Computed values

Formula	Symmetry	Theory	Result
mullite-type Al5O6(BO3)	-	DFT-r2SCAN	maximum longitudinal piezoelectric coefficient e_33* 0.13 C/m2; highest longitudinal piezoelectric charge constant d 0.9 pC/N; maximum shear piezoelectric response d_shear 1.7 pC/N; absolute value of the hydrostatic piezoelectric modulus d_h 0.0 pC/N; maximum longitudinal g coefficient 14.5 mV m/N; largest electromechanical coupling k_t² 0.1 %
Ge3Te2Se	P3m1, no. 156	r2SCAN+rVV10 and r2SCAN	maximum longitudinal piezoelectric coefficient e_33* 3.24 C/m2; highest longitudinal piezoelectric charge constant d 98.7 pC/N; maximum shear piezoelectric response d_shear 192 pC/N; absolute value of the hydrostatic piezoelectric modulus d_h 40.2 pC/N; maximum longitudinal g coefficient 138 mV m/N; largest electromechanical coupling k_t² 24.0 %
Cd2TeSe	R3m, no. 160	r2SCAN+rVV10 and r2SCAN	maximum longitudinal piezoelectric coefficient e_33* 0.20 C/m2; highest longitudinal piezoelectric charge constant d 4.2 pC/N; maximum shear piezoelectric response d_shear 6.8 pC/N; absolute value of the hydrostatic piezoelectric modulus d_h 0.7 pC/N; maximum longitudinal g coefficient 45.3 mV m/N; largest electromechanical coupling k_t² 0.5 %
Sr4SbAsO	I4mm	r2SCAN+rVV10 and r2SCAN	maximum longitudinal piezoelectric coefficient e_33* 0.74 C/m2; highest longitudinal piezoelectric charge constant d 11.7 pC/N; maximum shear piezoelectric response d_shear 11.4 pC/N; absolute value of the hydrostatic piezoelectric modulus d_h 5.4 pC/N; maximum longitudinal g coefficient 85.5 mV m/N; largest electromechanical coupling k_t² 5.3 %
V4O7F5	P1, no. 1	r2SCAN+U and HSE06	maximum longitudinal piezoelectric coefficient e_33* 2.14 C/m2; highest longitudinal piezoelectric charge constant d 26.0 pC/N; maximum shear piezoelectric response d_shear 42.1 pC/N; maximum longitudinal g coefficient 190 mV m/N; largest electromechanical coupling k_t² 36.1 %; highest thickness-shear piezoelectric coupling K² 32.6 %
LiMgAlH6	P321, no. 150	DFT-r2SCAN	maximum longitudinal piezoelectric coefficient e_33* 0.02 C/m2; highest longitudinal piezoelectric charge constant d 0.2 pC/N; maximum shear piezoelectric response d_shear 2.9 pC/N; absolute value of the hydrostatic piezoelectric modulus d_h 0.0 pC/N; maximum longitudinal g coefficient 1.8 mV m/N; largest electromechanical coupling k_t² 0.0 %
MgBeSi2As4	I-4, no. 82	DFT-r2SCAN	maximum longitudinal piezoelectric coefficient e_33* 0.05 C/m2; highest longitudinal piezoelectric charge constant d 0.4 pC/N; maximum shear piezoelectric response d_shear 0.9 pC/N; absolute value of the hydrostatic piezoelectric modulus d_h 0.0 pC/N; maximum longitudinal g coefficient 4.4 mV m/N; largest electromechanical coupling k_t² 0.0 %
silver aluminum ditelluride (AgAlTe2)	Pmn2_1, no. 31	r2SCAN+rVV10 and r2SCAN	maximum longitudinal piezoelectric coefficient e_33* 0.12 C/m2; highest longitudinal piezoelectric charge constant d 2.4 pC/N; maximum shear piezoelectric response d_shear 5.7 pC/N; absolute value of the hydrostatic piezoelectric modulus d_h 0.8 pC/N; maximum longitudinal g coefficient 26.2 mV m/N; largest electromechanical coupling k_t² 0.2 %
LaHfO2N	I212121	DFT-r2SCAN	maximum longitudinal piezoelectric coefficient e_33* 0.53 C/m2; highest longitudinal piezoelectric charge constant d 2.9 pC/N; maximum shear piezoelectric response d_shear 9.6 pC/N; absolute value of the hydrostatic piezoelectric modulus d_h 0.0 pC/N; maximum longitudinal g coefficient 7.7 mV m/N; largest electromechanical coupling k_t² 0.2 %
VWSe2S2	P-6m2	r2SCAN+U+rVV10 and HSE06	maximum longitudinal piezoelectric coefficient e_33* 0.16 C/m2; highest longitudinal piezoelectric charge constant d 1.2 pC/N; maximum shear piezoelectric response d_shear 2.5 pC/N; absolute value of the hydrostatic piezoelectric modulus d_h 0.0 pC/N; maximum longitudinal g coefficient 8.3 mV m/N; largest electromechanical coupling k_t² 0.1 %
La3BeInS7	P6_3, no. 173	DFT-r2SCAN	maximum longitudinal piezoelectric coefficient e_33* 1.34 C/m2; highest longitudinal piezoelectric charge constant d 23.5 pC/N; maximum shear piezoelectric response d_shear 24.3 pC/N; absolute value of the hydrostatic piezoelectric modulus d_h 10.4 pC/N; maximum longitudinal g coefficient 111 mV m/N; largest electromechanical coupling k_t² 11.3 %
TiRuTe	F-43m	DFT-r2SCAN	maximum longitudinal piezoelectric coefficient e_33* 1.76 C/m2; highest longitudinal piezoelectric charge constant d 15.2 pC/N; maximum shear piezoelectric response d_shear 26.3 pC/N; absolute value of the hydrostatic piezoelectric modulus d_h 0.0 pC/N; maximum longitudinal g coefficient 50.6 mV m/N; largest electromechanical coupling k_t² 4.8 %
BaTaVO6	P3	DFT-r2SCAN	maximum longitudinal piezoelectric coefficient e_33* 0.59 C/m2; highest longitudinal piezoelectric charge constant d 8.4 pC/N; maximum shear piezoelectric response d_shear 16.6 pC/N; absolute value of the hydrostatic piezoelectric modulus d_h 4.1 pC/N; maximum longitudinal g coefficient 45.2 mV m/N; largest electromechanical coupling k_t² 1.5 %
CuHgSI	Pna2_1, no. 33	r2SCAN+rVV10 and r2SCAN	maximum longitudinal piezoelectric coefficient e_33* 0.33 C/m2; highest longitudinal piezoelectric charge constant d 10.5 pC/N; maximum shear piezoelectric response d_shear 20.2 pC/N; absolute value of the hydrostatic piezoelectric modulus d_h 3.9 pC/N; maximum longitudinal g coefficient 81.6 mV m/N; largest electromechanical coupling k_t² 1.4 %
ZrPtGe	F-43m, no. 216	DFT-r2SCAN	maximum longitudinal piezoelectric coefficient e_33* 0.50 C/m2; highest longitudinal piezoelectric charge constant d 3.1 pC/N; maximum shear piezoelectric response d_shear 5.4 pC/N; absolute value of the hydrostatic piezoelectric modulus d_h 0.0 pC/N; maximum longitudinal g coefficient 17.8 mV m/N; largest electromechanical coupling k_t² 0.5 %
gallium sesquitelluride (Ga2Te3)	I4_1md, no. 109	r2SCAN+rVV10 and r2SCAN	maximum longitudinal piezoelectric coefficient e_33* 0.09 C/m2; highest longitudinal piezoelectric charge constant d 2.2 pC/N; maximum shear piezoelectric response d_shear 4.9 pC/N; absolute value of the hydrostatic piezoelectric modulus d_h 1.9 pC/N; maximum longitudinal g coefficient 26.6 mV m/N; largest electromechanical coupling k_t² 0.3 %